Calculated properties

the gas-phase reaction Rh(MeCp)(cod) + NH3 → Rh(NH2)(cod) + MeCpH (cod: 1,5-cyclooctadiene) was studied in transition-state theory on PBE0-D3(BJ) (remark: not checked against measurements; the saddle lies below the separated products; the barrier from the reactants' complex may be much higher), where its log10 k_eff (s⁻¹) per molecule at 100 Pa co-reactant pressure and 200 °C equals -13.7, its log10 k_eff (s⁻¹) per molecule at 100 Pa co-reactant pressure and 300 °C equals -10.9 and its log10 k_eff (s⁻¹) per molecule at 100 Pa co-reactant pressure and 400 °C equals -9.0.
V migration by the vacancy mechanism in Cu [Fm-3m] (path: the lowest for long-range travel, on Cu's site, paired with a vacancy of Cu) was studied in DFT-r2SCAN (remark: the same calculation in PBEsol missed its lab check), where its minimum eigenvalue of ΔPij = Pij(saddle) − ⟨Pij(ground state)⟩, averaged over orientations, P being the elastic dipole tensor (positive for expansion) equals -1.3 eV, its intermediate principal value of the saddle-point elastic dipole tensor relative to the orientation-averaged ground state (positive = expansive) equals 0.6 eV and its largest principal value of the saddle-point elastic dipole tensor relative to the orientationally averaged ground-state dipole tensor (positive for lattice expansion) equals 5.9 eV.
Within transition-state theory on optB88-vdW//r²SCAN+rVV10, MoCl5 adsorbed on a full inhibitor layer of methanesulfonic acid (bound by MeSO3H + OH* → CH3SO3* + H2O; 3.6 per nm²) on amorphous Al2O3 with 7.2 OH per nm² (1.11 nm² cell) (remark: not checked against measurements; one patch of a glass that a learned potential made; the slab has a lower form; with estimated vibrations) is found to have an Arrhenius activation energy Ea,des for desorption of the intact molecule, T = 400 °C of 1.05 eV, a log10 k_des (k_des in s⁻¹) for desorption of the intact molecule at 250 °C of 9.3, a log10 k_des (k_des in s⁻¹) for desorption of the intact molecule at 400 °C of 11.5 and a log10 k_des (k_des in s⁻¹) for desorption of the intact molecule at 550 °C of 13.0.
Within DFT-HSE06, an O vacancy near the interface of amorphous Al2O3 on amorphous In3GaZn2O8 (3.9 Å into the amorphous In3GaZn2O8 from interface 1, at a site bonded to 1 Ga + 2 In + 1 Zn) (remark: one site in one model; the defect moves or rebonds away from this site) is found to have a M_tot (spin) for charge state +2 of 0.00 μB and a d_min(Ga-Zn) across the vacancy, q = +2 of 2.90 Å.
Ru on the Zr site (RuZr) in monoclinic zirconium(IV) oxide [No. 14] was studied in DD-RSH-CAM, where its 0–0 transition energy for hole capture starting from charge state -1 equals 3.25 eV, its relaxation energy E_rel (hole capture, initial charge -1) equals 0.92 eV, its mean phonon energy ħω for hole capture at q = -1 equals 73 meV, its lower bound on the Huang–Rhys factor S for hole capture in charge state -1 equals 12.5, its classical hole capture barrier from the configuration coordinate diagram (initial charge -1) equals 1.47 eV and its emission maximum assuming radiative hole capture by a center of charge -1 equals 2.33 eV.
Within transition-state theory on rev-vdW-DF2//r²SCAN+rVV10 (no better than guessing on published processes), the initial uptake of tricarbonyl(1,3-cyclohexadiene)ruthenium after the inhibitor butanethiol (100 Pa; a full layer wherever it stays) on bare TiN(100) versus amorphous SiO₂ with 4.1 OH per nm² (precursor supplied at 10 Pa) (remark: this method missed its lab check on sticking probabilities; first steps on ideal surfaces, not a film's selectivity; one patch of a glass that a learned potential made; the limits are for a further step that takes 1 s or no time; the slab has a lower form; this approach missed its lab check on selectivity; uptake on SiO2 may be too low; uptake on TiN(100) is rough) is found to have a lower bound of log10 of the TiN(100)-to-SiO₂ uptake-rate ratio at 150 °C of -63.1, a lower bound of log10 of the TiN(100)-to-SiO₂ uptake-rate ratio at 250 °C of -51.1, a lower bound of log10 of the TiN(100)-to-SiO₂ uptake-rate ratio at 350 °C of -42.9, an upper limit of the common logarithm of the ratio of the uptake rate on the (100) surface of TiN to that on SiO₂ at 150 °C of -53.7, an upper limit of the common logarithm of the ratio of the uptake rate on the (100) surface of TiN to that on SiO₂ at 250 °C of -41.7 and an upper limit of the common logarithm of the ratio of the uptake rate on the (100) surface of TiN to that on SiO₂ at 350 °C of -35.2.
Within DFT-HSE06, an N vacancy with added O near the interface of SiO2 on Si3N4 (a-SiO₂ side of interface 1, d = 1.1 Å) (remark: one site in one model; this method missed its lab check) is found to have an isotropic hyperfine coupling constant A_iso of the 29Si nucleus with the most spin density, charge state 0 of -965.4 MHz.
Within PBEsol ΔSCF on r²SCAN+rVV10 geometries, a B atom (bonded to 4 H and B, and to Ru of the surface) of intact adsorbed B2H6 on Ru(0001), with a quarter layer of O in hcp hollows (2×2) (coverage 0.99 per nm²) (remark: not checked against measurements; at best metastable, as a reacted form is lower) is found to have a ΔBE(B 1s) vs. B bonded to 4 H and B in B₂H₆(g) after adding Φ of the adsorbate-free surface of -1.81 eV.
Within CCSD(T)//ωB97X-D3(BJ), the gas-phase dissociative ionization e⁻ + SiCl(NHMe) → SiCl⁺ + NHMe + 2 e⁻ (remark: not checked against measurements) is found to have a 0 K thermochemical threshold energy of 11.61 eV.
an isolated Co⁰–Hg⁰ atom pair (zero of energy at infinitely separated atoms, lowest electronic state obtained) was studied in scalar-relativistic Hartree-Fock (remark: not checked against measurements), where its pair interaction energy at an interatomic distance of 0.35 Å equals 7685.5 eV, its pair interaction energy at an interatomic distance of 0.4 Å equals 5225.9 eV, its pair interaction energy at an interatomic distance of 0.45 Å equals 3683.0 eV, its pair interaction energy at an interatomic distance of 0.5 Å equals 2661.3 eV, its pair interaction energy at an interatomic distance of 0.6 Å equals 1422.4 eV and its pair interaction energy at an interatomic distance of 0.7 Å equals 784.4 eV.
cyclo[CH(SiH₃)CHCHCHCH]* → cyclo[CH(SiH₂)CHCHCHCH]* + H* on Si-terminated RhSi(011) (MnP type, b < a < c) was studied in optB88-vdW//rev-vdW-DF2 (remark: the same calculation in rev-vdW-DF2 missed its lab check; a pose with a barely broken bond is lower; the barrier may be too low, as DFT didn't follow the whole path; it probably has a faster way to split), where its activation barrier relative to the adsorbed reactant equals 0.12 eV.
Within ωB97M-V//ωB97X-D3(BJ), the gas-phase dissociation Hf(CH2SiMe3)Cl3 → Hf(CH2SiMe3)Cl2 + Cl (remark: not checked against measurements) is found to have a dissociation energy at 0 K of 5.41 eV.
Within DFT-r2SCAN, P on the Zn site (PZn) in zincite (zinc monoxide) (charge +3, C3v symmetry, local vibrational mode: the highest of 3 found about its light atoms, 2-fold degenerate) (remark: further local modes may be missing) is found to have a proportion of the vibrational mode's kinetic energy localised on the phosphorus of the defect of 0.46, a fraction of the mode's kinetic energy on an O atom 1.57 Å from the defect's P (largest fraction among 3 such atoms) of 0.18, a kinetic energy distribution (KED) fraction for the 2nd most contributing of 3 O atoms located 1.57 Å from the defect P of 0.18 and a fractional contribution to the mode's kinetic energy from the 3rd largest contributor of 3 oxygen atoms 1.57 Å from the defect's phosphorus of 0.16.
Within DFT (LDA), rutile-type TiO₂ with 1 substitutional Mg on the Ti sublattice and 1 vacancy on the O sublattice per 8-formula-unit cell (epitaxial (110) film at a biaxial strain of -2%, most stable of the arrangements tested, Cm phase, in the ideal rutile frame with a ≤ b) (remark: the same calculation in r2SCAN+rVV10 missed its lab check; for one orientation of the dopants; the cell is polar, so this may be a frozen ferroelectric's response; r2SCAN+rVV10 missed a lab check of how strain shifts anatase's soft mode; undoped rutile TiO2 comes out much too soft) is found to have a soft-mode frequency along the a axis of 98 1/cm, a soft-mode frequency (E ∥ b) of 98 1/cm, a soft phonon frequency for polarization along c of 162 1/cm, a soft-mode fraction of the ionic dielectric tensor component ε_ion,aa of 0.38, a soft-mode fraction of the ionic dielectric constant along b of 0.38 and a soft-mode share of the c-axis lattice permittivity of 0.10.
Within r²SCAN on r²SCAN+rVV10 geometries, a surface Hf atom (bonded to 7 O, and to F of the adsorbate; 4.4 Å below the adsorbate-free surface's top heavy atom; one of 2 alike) beside reacted XeF2 (split into Xe (with no bond to the surface) and 2 × F (on Hf)) on amorphous HfO2 with 6.7 OH per nm² (coverage 0.84 per nm²) (remark: one small patch, and a learned potential made the glass; other products may be lower) is found to have a ground-state Bader charge of Hf of 2.62 e, a Bader charge of Hf with the core hole (hole charge included) of 2.77 e and a highest minus lowest initial-state Hf 4f7/2 core-level shift (CLS) among like atoms of 0.17 eV.
an isolated Na⁰–Mn⁰ atom pair (CM-frame energies, classical scattering off the repulsive wall of the lowest electronic state found) was studied in scalar-relativistic LDA (remark: not checked against measurements), where its momentum-transport cross section for collisions at 100 eV equals 2.75 Å², its momentum-transport cross section for collisions at 300 eV equals 1.50 Å², its momentum-transport cross section for collisions at 1000 eV equals 0.694 Å² and its momentum-transport cross section for collisions at 3000 eV equals 0.318 Å².
Within PBEsol ΔSCF on r²SCAN geometries, the Sn–B complex (SnGe–BGe) in diamond-cubic germanium [No. 227] (at the measured lattice, charge -1, atom: Sn with 1 B at 2.30 Å and 3 Ge at 2.61 Å, part of the defect) (remark: such values missed their lab check, which had only other elements; one k-point can split like atoms by about 0.3 eV) is found to have a ΔEB(Sn 3d) relative to Sn_Ge (q = 0) of -0.26 eV.
The reaction O-H* + AlMe2(OiPr) → O-AlMe(OiPr)* + CH4 (AlMe2(OiPr) = isopropoxodimethylaluminium) on O-terminated TiN(111) with 1 ML O on the sites of the next N layer and H on 1/3 of the O atoms (surface cell area 0.93 nm²) was studied in rev-vdW-DF2//r²SCAN+rVV10 (remark: r2SCAN+rVV10 missed its lab check on barriers), where its saddle-point energy relative to the isolated reactants equals -1.74 eV.
Within r²SCAN+rVV10, the band of the umbrella of CH3 bonded to N (one mode per cell) at the reacting site after the step Si-H* + Hf(NEtMe)4 → Si-NEtMe* + HfH(NEtMe)3 on H-terminated Si(100)-(2×1) (one H per dimer atom) (1.2 nm² surface cell) (remark: not checked against measurements; this method's intensities are noisy on Si and Ge, and weak ones by twofold or more; the product may have lower forms) is found to have an integrated IR absorption intensity per cell, polarised along the surface normal of 0.3 km/mol.
A surface Ti atom (bonded to 6 O; 2.3 Å below the surface's top heavy atom) of chlorinated rutile TiO2(110), with 2.6 terminal Cl and 2.6 bridging Cl per nm² was studied in r²SCAN on r²SCAN+rVV10 geometries, where its ground-state Bader charge of Ti equals 2.28 e and its Bader charge of Ti with the core hole (hole charge included) equals 2.08 e.
Within scalar-relativistic r²SCAN, an isolated La⁰–Os⁰ atom pair (zero of energy at infinitely separated atoms, lowest electronic state obtained) (remark: not checked against measurements) is found to have a pair interaction energy at an interatomic distance of 0.4 Å of 8947.7 eV, a pair interaction energy at an interatomic distance of 0.45 Å of 6221.4 eV, a pair interaction energy at an interatomic distance of 0.5 Å of 4476.3 eV, a pair interaction energy at an interatomic distance of 0.6 Å of 2461.3 eV, a pair interaction energy at an interatomic distance of 0.7 Å of 1406.2 eV and a pair interaction energy at an interatomic distance of 0.8 Å of 834.8 eV.
Within rev-vdW-DF2//r²SCAN+rVV10, the reaction In* + F* + HCl(g) → InCl* + HF(g) at a top In atom (originally bonded to 3 O and 3 F) on F-terminated bixbyite In₂O₃(111) (3.4 F nm⁻²) (1.78 nm² supercell) (remark: not checked against measurements) is found to have a reaction energy for uptake of the ligand of -0.37 eV.
the gas-phase dissociation POCl → PO + Cl was studied in PBE0-D3(BJ)//ωB97X-D3(BJ) (remark: not checked against measurements), where its dissociation energy at 0 K equals 3.80 eV.
HfO₂ (Pbcn, SG 60) with silicon at 6.25% of cation sites (epitaxially strained to the (111) plane of the polar phase at +2% biaxial strain, in its own lowest-energy orientation, single Hf₃₀Si₂O₆₄ SQS) was studied in r²SCAN+rVV10 (remark: not checked against measurements; the polar phase is strongly distorted), where its ΔE relative to the polar Pca2_1 film equals 14.0 meV per formula unit.